Calculated properties

Calculations on fergusonite lanthanum niobate with r2SCAN+U yield a density of 5.85 g/cm³ and an energy above competing phases of -84 meV/atom. Experiment gives it a density of 5.906 g/cm³ (monoclinic, powder, X-ray density, XRD unit cell). Calculations on Ge$_2$S$_6$Si (C2/c, No. 15) with r2SCAN+rVV10 yield a density of 2.87 g/cm³, an energy above competing phases of 48 meV/atom and a cohesive energy of 3.94 eV/atom. With r²SCAN, we obtain for FeGe$_2$Hf$_2$ (C2/m, No. 12) a density of 11.10 g/cm³, a cohesive energy of 5.60 eV/atom and a states at Fermi level of 0.40 per eV per atom. Calculations on Er$_4$Sb$_3$Se (I4/mmm, No. 139) with r2SCAN+rVV10 yield a density of 8.54 g/cm³, an energy above competing phases of 2 meV/atom and a states at Fermi level of 0.22 per eV per atom. With r2SCAN+rVV10, we obtain for SrPt4As6 (C2/c) a density of 10.16 g/cm³, an energy above competing phases of -26 meV/atom and a cohesive energy of 4.83 eV/atom. With r²SCAN, we obtain for B$_6$Cr$_2$Th (Immm, No. 71) a density of 7.84 g/cm³, an energy above competing phases of -4 meV/atom, a cohesive energy of 6.12 eV/atom and a states at Fermi level of 0.29 per eV per atom. Calculations on Cu$_2$HgO$_4$ (I4$_1$/a, No. 88) with r2SCAN+U yield a density of 8.38 g/cm³ and an energy above competing phases of 63 meV/atom. With r²SCAN, we obtain for In2GaP3 (I-4m2) a density of 4.56 g/cm³, an energy above competing phases of 26 meV/atom and a cohesive energy of 3.37 eV/atom.